1. gaseous bis(ethylcyclopentadienyl)ruthenium (Ru(EtCp)2), C atom (bonded to 3 C and Ru; one of 2 alike), isolated molecule: r²SCAN+rVV10 lower end of the C–C bond-length range 1.43 Å, d_max(C–C) 1.50 Å, carbon–ruthenium bond length 2.19 Å
2. bare (001) surface of C54-TiSi2, C atom (in C4F3; bonded to 2 C, and to Si and Ti of the surface) of reacted hexafluorobutadiene (split into C4F3 (on Si and Ti) and 3 × F (on Ti)), surface coverage 0.64 nm⁻²: r²SCAN+rVV10 (remark: the thin slab distorts; the surface is metastable, as it has a lower form; other products may be lower) lower end of the C–C bond-length range 1.39 Å, d_max(C–C) 1.43 Å, adsorbate–surface C–Si bond length 1.88 Å, adsorbate–surface C–Ti bond length 2.40 Å, vertical offset Δz from the highest non-H atom of the pre-adsorption surface 1.4 Å
3. bare Ru(0001), C atom (in C9H9O3Ru; bonded to 3 C and Ru, and to Ru of the surface) of the adsorbed product of the step Ru(dmbd)(CO)3 → C9H9O3Ru* + H* (Ru(dmbd)(CO)3 dissociates at a C-H bond of one of the diene's methyls; dmbd = 2,3-dimethylbutadiene), coverage 0.99 per nm²: r²SCAN+rVV10 (remark: the product may have lower forms) lower end of the C–C bond-length range 1.47 Å, d_max(C–C) 1.52 Å, carbon–ruthenium bond length 2.28 Å, adsorbate–surface C–Ru bond length 2.44 Å, vertical offset Δz from the highest non-H atom of the pre-adsorption surface 2.5 Å
4. SiO2(101) (α-cristobalite, single SiOH: 4.9 nm⁻²), C atom (in C8H13HfO; bonded to 3 C and Hf) of the adsorbed product of the step O-H* + Hf(MeCp)2Me(OMe) → O-Hf(MeCp)Me(OMe)* + MeCpH, surface coverage 0.61 nm⁻²: r²SCAN+rVV10 (remark: the product may have lower forms) lower end of the C–C bond-length range 1.42 Å, d_max(C–C) 1.49 Å, carbon–hafnium bond length 2.52 Å, vertical offset Δz from the highest non-H atom of the pre-adsorption surface 3.8 Å
5. bare Ir(111), C atom (in C14H17Ru; bonded to 3 C and Ru) of reacted Ru(EtCp)2 (split into C14H17Ru (on Ir) and H (on Ir)), coverage 0.98 per nm²: r²SCAN+rVV10 (remark: other products may be lower) lower end of the C–C bond-length range 1.42 Å, d_max(C–C) 1.50 Å, carbon–ruthenium bond length 2.25 Å, vertical offset Δz from the highest non-H atom of the pre-adsorption surface 3.9 Å